{"compound": "a-InGaZnO4 (cooling rate 270 K/ps)", "system": "O atom (bonded to 2 In, 1 Ga and 1 Zn at 2.03 to 2.17 Å), undefected host, quenched structure no. 1", "method": "r2SCAN with semicore states", "remark": "such values missed their lab check; a learned potential made the glass", "C_Q (e²qQ/h) of ¹⁷O [MHz]": -0.89}